Computed values

At the revPBE level, rhombohedral zinc silicon arsenide (ZnSiAs<sub>2</sub>) (R3m, No. 160) shows a DOS within ~0.2 eV of E<sub>F</sub> of 0.147 states/eV per atom. At the HSE level, rhombohedral ScBiAl<sub>2</sub>O<sub>6</sub> (scandium bismuth aluminum oxide) (R3, No. 146) (at the lattice parameters of ScInAl<sub>2</sub>O<sub>6</sub>) shows a calculated E<sub>g</sub> of 4.27 eV.